La3GaP4 (P21/m); r2SCAN+rVV10; theoretical band gap 0.00 eV
Mo2ZrO7 (No. 15); r2SCAN+rVV10; E_f -2.57 eV atom⁻¹
VCo2O5 (No. 15); r2SCAN+U; theoretical band gap 1.64 eV
Mo3AlN5 (No. 63); r2SCAN; E_f -0.75 eV atom⁻¹
NbSe (No. 11); r2SCAN+rVV10; volume 21.3 A^3/atom
Cu2CSe3 (No. 5); r2SCAN+rVV10; volume 19.1 A^3/atom
ScTiO3 (R-3); r2SCAN; bulk elastic modulus 202 GPa
CuAs2O6 (C2/m), start: HSE06; G0W0@HSE06; G₀W₀(HSE06) fundamental gap 5.05 eV; G0W0/HSE06 lowest spin-allowed direct bandgap 5.13 eV; energy separation between spin-up and spin-down conduction band minima from one-shot GW on HSE06 0.00 eV; valence band edge spin splitting (HSE06+G0W0) 0.00 eV
Fe2CuCl6 (No. 9); r2SCAN+U+rVV10; volume 23.9 A^3/atom
olivine-type Mg2GeS4, (121) surface plane; r2SCAN; γ_surf 0.53 J/m²
Ni17Ge4Se4 (No. 99); r2SCAN+rVV10; volume 12.7 A^3/atom
Al2(CO3)2(O2) (Pbam); r2SCAN+rVV10; mass density 2.31 g/cm3; E_hull (compound itself excluded from the hull) 242 meV per atom; cohesive energy per atom 5.67 eV atom⁻¹